| crystal | symmetry | method | E_form [eV atom⁻¹] |
|---|---|---|---|
| As3Se2 | R-3m | r2SCAN+D4 | 0.0 |
| CuHg2GaS4 | I-42m | HSE06 | -0.5 |
| Sc5Pd4Si6 | Immm | r2SCAN+rVV10 | -1.0 |
| CrZrO4 | I41/a | r2SCAN+U | -2.9 |
| NaHoSe2 | R-3m | r²SCAN | -2.0 |
| MgInCrS4 | Imma | r²SCAN | -1.1 |
| Tl2VF5 | P4/mmm | r²SCAN | -2.6 |
| ZrMoAl | Amm2 | r²SCAN | -0.4 |
| Y2AlSi2 | Immm | r²SCAN | -0.8 |
| HgAu2SiTeSe3 | Cm | r2SCAN+rVV10 | -0.1 |
| NbRhGe | Pnma | r²SCAN | -0.7 |
| TlBiO3 | R3c | r2SCANh | -1.0 |
| CuMgAuSiTe4 | I-4 | HSE06+D3 | -0.3 |
| BaPd4Bi2 | I4/mcm | r²SCAN | -0.5 |
| CaPtP | Pmc21 | r2SCAN+rVV10 | -1.3 |
| Y5Te4I | I4/m | r2SCAN+rVV10 | -1.4 |
| BaLaCuS3 | Pnma | r²SCAN | -2.0 |
| BaGa2I6 | R3 | r2SCAN+rVV10 | -1.0 |
| monoclinic LaTaO4 | - | r²SCAN | -3.5 |
| BaW2O6 | C2/m | r2SCAN+U | -2.5 |
| Ag2GeTe2Se | Cmc21 | r2SCAN+rVV10 | -0.1 |
| NaYSe2 | R-3m | r²SCAN | -2.0 |
| Zr4GeSb7 | Pm | r²SCAN | -0.6 |
| Y11Pd4Al9 | Cmmm | r²SCAN | -0.7 |